compound & system & method & remark & migration barrier of the pair of substitutional Pd and a vacancy on Cu sites (along [-101]) [eV] & migration barrier of the pair of substitutional Pd and a vacancy on Cu sites (along [1-21]) [eV] \\
\hline
lateral Pd diffusion within the coincidence-lattice interface of Cu(111) on N-terminated TiN(111) & 4:3 lattice match, 30° rotation, strains of -2.4% and -2.4% in TiN & r2SCAN & this method missed its lab check; an idealized interface & 1.10 & 1.10 \\